Relaxed structures from a DFT study of Ga on Al's site in InAlP2 (P-4m2)

They can include metastable forms and reference structures, such as a clean host or a free molecule. Learned potentials proposed many of the starting structures, and made any amorphous part.

A periodic cell (Al11GaIn12P24), relaxed in r2SCAN:
48
Lattice="-4.0164 -8.0328 -5.6938 4.0164 -8.0328 5.6938 -8.0328 4.0164 5.6938" pbc="T T T"
Ga -2.011 -6.026 -2.85
Al -6.024 -6.022 -2.848
P -2.01 -12.045 -1.552
P -6.023 -8.03 -1.552
P -6.024 -4.015 -1.552
P -2.007 -8.036 -1.546
P -2.009 -4.013 -1.546
In -4.016 -12.047 0.001
In -0.002 -12.043 -0.002
In -4.016 -8.03 0.002
In 0 -8.03 0.002
In -8.033 -4.019 -0.002
In -4.017 -4.017 0.002
In -0.003 -4.015 0.004
P -0.008 -14.056 1.54
P -8.026 -2.008 1.544
P -0.002 -2.002 1.55
P -4.016 -10.04 1.552
P -0.002 -10.039 1.55
P -8.034 -6.026 1.55
P -4.018 -6.023 1.553
P -0.001 -6.024 1.554
P -4.02 -2.008 1.551
Al -6.025 -10.041 2.846
Al -2.009 -10.039 2.848
Al 2.006 -10.043 2.844
Al -10.042 -6.023 2.843
Al -6.026 -6.024 2.846
Al -2.009 -6.023 2.848
Al 2.007 -6.023 2.849
Al -2.01 -2.005 2.845
Al -6.025 -2.008 2.851
P -6.024 -12.05 4.14
P -6.026 -8.032 4.141
P -2.007 -8.031 4.143
P 2.004 -8.035 4.14
P -6.024 -4.016 4.144
P -2.007 -4.013 4.141
P -6.025 0.001 4.145
In -4.016 -8.031 5.693
In -0.001 -8.032 5.695
In -4.013 -4.016 5.693
In -4.014 -0.002 5.695
P -4.017 -6.025 7.244
P 0 -6.023 7.245
P -4.018 -2.009 7.246
Al -2.009 -6.025 8.54
In -4.018 -4.015 11.382

A periodic cell (Al11GaIn12P24, charge +2), relaxed in r2SCAN with forces of up to 0.18 eV/Å left:
48
Lattice="-4.0164 -8.0328 -5.6938 4.0164 -8.0328 5.6938 -8.0328 4.0164 5.6938" pbc="T T T"
P -3.79 -6.548 -3.628
Al -6.023 -6.12 -2.719
P -2.55 -7.77 -2.077
P -2.066 -11.974 -1.564
P -6.02 -4.051 -1.556
P -6.139 -8.12 -1.485
P -2.003 -3.884 -1.506
In -4.109 -8.015 -0.009
In -8.03 -4.023 -0.011
In -4.04 -4.021 0.007
P -4.004 -10.032 1.531
P -4.023 -6.026 1.544
P -0.06 -2.112 1.516
P -7.883 -1.961 1.463
P -3.987 -2.025 1.549
P 0.007 -10.12 1.62
P -8.055 -6 1.562
P -0.024 -5.998 1.574
Al -10.115 -5.972 2.722
Al -6.022 -10.06 2.818
Al -6.034 -6.034 2.81
Al -5.963 -1.975 2.839
Ga -9.722 -1.68 2.81
Al -2.049 -10.071 2.878
Al -2.039 -6.045 2.86
Al 2.014 -5.987 2.87
Al -2.023 -2.055 2.866
P -6.006 -12.047 4.136
P -5.958 -8.05 4.111
P -1.959 -8.047 4.119
P -6.052 -4.02 4.104
P -6.03 0.005 4.128
P 2.031 -7.964 4.181
P -2.021 -4.052 4.156
In -8.002 -7.799 5.476
In -3.945 -7.967 5.666
In 0.016 -8.043 5.718
In -4.019 -3.994 5.704
In -0.028 -4.036 5.731
In -8.014 -0.041 5.656
In -4.096 0 5.748
In -7.99 3.923 5.698
In -7.763 -4.027 5.902
P -3.982 -6 7.244
P 0.065 -6.04 7.265
P -4.041 -2 7.269
Al -1.964 -6.017 8.544
Al -5.942 -5.942 8.577

A periodic cell (Al23GaIn24P48), relaxed in r2SCAN:
96
Lattice="0 8.0328 11.3876 8.0328 -12.0491 0 8.0328 12.0491 0" pbc="T T T"
In 4.016 -4.018 0
In 8.033 -4.015 0
In 12.049 -4.016 0.001
In 4.017 -0.004 -0.001
In 8.033 0 0.001
In 12.049 0 0.001
In 4.017 4.017 0
In 8.032 4.016 0.002
In 12.049 4.016 0.001
In 8.032 8.033 0
P 8.025 -10.041 1.54
P 4.024 2.007 1.545
P 8.031 10.043 1.549
P 8.03 -6.023 1.551
P 4.017 -2.01 1.551
P 8.033 -2.008 1.552
P 12.049 -2.008 1.552
P 8.032 2.008 1.554
P 12.05 2.008 1.552
P 4.016 6.024 1.551
P 8.032 6.025 1.552
P 12.048 6.024 1.552
Al 6.023 -6.025 2.848
Al 10.04 -6.027 2.844
Al 6.025 -2.009 2.848
Al 10.041 -2.009 2.848
Ga 2.006 2.005 2.844
Al 10.041 2.008 2.848
Al 14.059 2.009 2.847
Al 6.024 6.024 2.848
Al 10.04 6.025 2.847
Al 6.025 10.042 2.847
Al 10.04 10.041 2.844
Al 6.025 2.007 2.852
P 6.024 -4.017 4.144
P 10.041 -4.019 4.141
P 2.01 -0.004 4.148
P 6.025 -0.002 4.145
P 10.042 -0.001 4.143
P 14.059 0.001 4.143
P 2.008 4.019 4.149
P 6.022 4.016 4.146
P 10.04 4.016 4.143
P 14.058 4.016 4.144
P 6.024 8.033 4.142
P 10.04 8.034 4.141
In 8.033 -4.017 5.694
In 4.017 0.001 5.696
In 8.034 0 5.695
In 12.05 0 5.694
In 4.014 4.017 5.698
In 8.032 4.017 5.694
In 12.049 4.016 5.694
In 4.016 8.033 5.693
In 8.033 8.033 5.693
In 12.048 8.033 5.694
In 8.033 12.051 5.697
In 8.033 16.063 5.696
P 8.032 -6.025 7.245
P 8.033 -2.009 7.245
P 4.016 2.008 7.248
P 8.033 2.008 7.245
P 12.049 2.008 7.245
P 4.016 6.027 7.246
P 8.033 6.025 7.245
P 12.048 6.025 7.245
P 4.017 10.041 7.245
P 8.033 10.041 7.245
P 12.049 10.041 7.245
P 8.033 14.057 7.248
Al 6.024 -2.008 8.54
Al 10.041 -2.007 8.54
Al 6.025 2.009 8.541
Al 10.041 2.009 8.541
Al 2.007 6.024 8.541
Al 6.025 6.025 8.541
Al 10.041 6.025 8.541
Al 14.056 6.024 8.54
Al 6.025 10.041 8.541
Al 10.041 10.041 8.541
Al 6.024 14.057 8.542
Al 10.041 14.057 8.543
P 6.023 0 9.836
P 10.041 0.001 9.837
P 2.008 4.017 9.838
P 6.024 4.017 9.837
P 10.041 4.017 9.837
P 14.057 4.017 9.837
P 2.009 8.033 9.835
P 6.025 8.033 9.837
P 10.04 8.033 9.837
P 14.055 8.033 9.835
P 6.025 12.049 9.837
P 10.04 12.048 9.838
In 8.032 -4.016 11.383
In 8.031 0.004 11.386

A periodic cell (Al11GaIn12P24), relaxed in HSE06:
48
Lattice="-4.0164 -8.0328 -5.6938 4.0164 -8.0328 5.6938 -8.0328 4.0164 5.6938" pbc="T T T"
Ga -2.011 -6.026 -2.85
Al -6.024 -6.022 -2.848
P -2.01 -12.045 -1.552
P -6.023 -8.03 -1.552
P -6.024 -4.015 -1.552
P -2.007 -8.036 -1.546
P -2.009 -4.013 -1.546
In -4.016 -12.047 0.001
In -0.002 -12.043 -0.002
In -4.016 -8.03 0.002
In 0 -8.03 0.002
In -8.033 -4.019 -0.002
In -4.017 -4.017 0.002
In -0.003 -4.015 0.004
P -0.008 -14.056 1.54
P -8.026 -2.008 1.544
P -0.002 -2.002 1.55
P -4.016 -10.04 1.552
P -0.002 -10.039 1.55
P -8.034 -6.026 1.55
P -4.018 -6.023 1.553
P -0.001 -6.024 1.554
P -4.02 -2.008 1.551
Al -6.025 -10.041 2.846
Al -2.009 -10.039 2.848
Al 2.006 -10.043 2.844
Al -10.042 -6.023 2.843
Al -6.026 -6.024 2.846
Al -2.009 -6.023 2.848
Al 2.007 -6.023 2.849
Al -2.01 -2.005 2.845
Al -6.025 -2.008 2.851
P -6.024 -12.05 4.14
P -6.026 -8.032 4.141
P -2.007 -8.031 4.143
P 2.004 -8.035 4.14
P -6.024 -4.016 4.144
P -2.007 -4.013 4.141
P -6.025 0.001 4.145
In -4.016 -8.031 5.693
In -0.001 -8.032 5.695
In -4.013 -4.016 5.693
In -4.014 -0.002 5.695
P -4.017 -6.025 7.244
P 0 -6.023 7.245
P -4.018 -2.009 7.246
Al -2.009 -6.025 8.54
In -4.018 -4.015 11.382

A periodic cell (Al11GaIn12P24, charge +2), relaxed in HSE06 with forces of up to 0.17 eV/Å left:
48
Lattice="-4.0164 -8.0328 -5.6938 4.0164 -8.0328 5.6938 -8.0328 4.0164 5.6938" pbc="T T T"
P -3.795 -6.57 -3.624
Al -6.023 -6.12 -2.708
P -2.573 -7.783 -2.08
P -2.079 -11.971 -1.559
P -6.145 -8.121 -1.479
P -6.018 -4.045 -1.55
P -2.007 -3.882 -1.506
In -4.12 -8.006 -0.007
In -8.032 -4.022 -0.016
In -4.038 -4.025 0.006
P -4.011 -10.021 1.52
P -4.026 -6.023 1.546
P -0.069 -2.113 1.507
P -7.883 -1.965 1.459
P -3.991 -2.028 1.538
P 0.005 -10.126 1.623
P -8.051 -6 1.555
P -0.02 -5.992 1.585
Al -10.12 -5.979 2.71
Al -6.025 -10.07 2.816
Al -6.034 -6.037 2.819
Al -5.962 -1.965 2.841
Ga -9.733 -1.688 2.809
Al -2.058 -10.068 2.873
Al -2.042 -6.05 2.867
Al 2.022 -5.986 2.877
Al -2.03 -2.054 2.865
P -6.014 -12.053 4.14
P -5.938 -8.06 4.113
P -1.956 -8.053 4.127
P -6.051 -4.014 4.104
P -6.026 0.015 4.135
P 2.027 -7.965 4.189
P -2.012 -4.051 4.156
In -8 -7.755 5.441
In -3.934 -7.965 5.673
In 0.015 -8.04 5.721
In -4.011 -3.996 5.692
In -0.031 -4.034 5.739
In -8.016 -0.043 5.652
In -7.992 3.921 5.697
In -4.098 -0.007 5.752
In -7.725 -4.024 5.931
P -3.977 -5.989 7.236
P 0.077 -6.042 7.261
P -4.04 -2.015 7.261
Al -1.958 -6.017 8.534
Al -5.937 -5.94 8.572

A periodic cell (Al11GaIn12P24), relaxed in DD-RSH-CAM:
48
Lattice="-4.0164 -8.0328 -5.6938 4.0164 -8.0328 5.6938 -8.0328 4.0164 5.6938" pbc="T T T"
Al -2.01 -10.04 -2.85
Al -6.024 -6.023 -2.847
Ga -2.011 -6.027 -2.85
P -2.01 -12.045 -1.558
P -6.023 -8.03 -1.557
P -2.007 -8.036 -1.552
P -6.024 -4.015 -1.557
P -2.009 -4.013 -1.551
In -4.015 -12.047 0.002
In -0.001 -12.043 -0.001
In -8.03 -8.035 0.002
In -4.015 -8.03 0.003
In 0.001 -8.03 0.003
In -8.032 -4.019 -0.001
In -4.016 -4.017 0.003
In -0.002 -4.014 0.005
P -0.009 -14.055 1.543
P -8.027 -2.007 1.548
P -4.017 -10.039 1.556
P -0.002 -10.038 1.554
P -8.034 -6.025 1.554
P -4.018 -6.022 1.557
P -0.001 -6.023 1.558
P -4.021 -2.008 1.555
P -0.003 -2.002 1.554
Al -6.025 -10.042 2.846
Al -2.009 -10.039 2.848
Al 2.006 -10.043 2.844
Al -6.026 -6.024 2.847
Al -2.01 -6.023 2.848
Al 2.007 -6.023 2.85
Al -2.011 -2.005 2.846
Al -6.025 -2.009 2.851
P -6.024 -12.05 4.134
P -6.026 -8.033 4.135
P -2.007 -8.031 4.137
P 2.004 -8.035 4.134
P -6.024 -4.017 4.139
P -2.007 -4.014 4.135
P -6.025 0 4.14
In -4.015 -8.03 5.694
In 0 -8.032 5.696
In -4.012 -4.016 5.694
P -4.018 -6.024 7.248
P -0.001 -6.022 7.249
P -4.019 -2.009 7.25
Al -2.009 -6.026 8.54
In -4.017 -4.014 11.383

A periodic cell (Al11GaIn12P24, charge +2), relaxed in DD-RSH-CAM with forces of up to 0.14 eV/Å left:
48
Lattice="-4.0164 -8.0328 -5.6938 4.0164 -8.0328 5.6938 -8.0328 4.0164 5.6938" pbc="T T T"
P -3.795 -6.568 -3.619
Al -6.023 -6.122 -2.709
P -2.568 -7.783 -2.083
P -2.078 -11.97 -1.562
P -6.017 -4.046 -1.559
P -6.146 -8.122 -1.482
P -2.01 -3.869 -1.506
In -4.116 -8.007 -0.006
In -8.031 -4.025 -0.019
In -4.041 -4.025 0.008
P -4.011 -10.022 1.526
P -0.069 -2.113 1.513
P -7.87 -1.965 1.455
P -3.988 -2.028 1.544
P 0.005 -10.132 1.628
P -8.051 -5.999 1.563
P -4.027 -6.024 1.553
P -0.021 -5.994 1.589
Al -10.12 -5.979 2.713
Al -6.025 -10.07 2.817
Al -6.034 -6.038 2.822
Al -5.958 -1.966 2.842
Ga -9.726 -1.681 2.809
Al -2.058 -10.069 2.872
Al -2.042 -6.051 2.867
Al 2.021 -5.983 2.877
Al -2.029 -2.054 2.867
P -6.014 -12.053 4.133
P -5.939 -8.062 4.109
P -1.953 -8.053 4.119
P -6.058 -4.013 4.1
P -6.025 0.016 4.129
P 2.025 -7.96 4.183
P -2.011 -4.052 4.15
In -8 -7.775 5.451
In -3.932 -7.962 5.67
In 0.014 -8.04 5.721
In -4.013 -3.995 5.69
In -0.031 -4.034 5.74
In -8.015 -0.043 5.652
In -7.993 3.923 5.695
In -4.099 -0.007 5.755
In -7.749 -4.028 5.92
P -3.977 -5.987 7.24
P 0.077 -6.043 7.267
P -4.041 -2.016 7.267
Al -1.958 -6.016 8.534
Al -5.937 -5.933 8.571
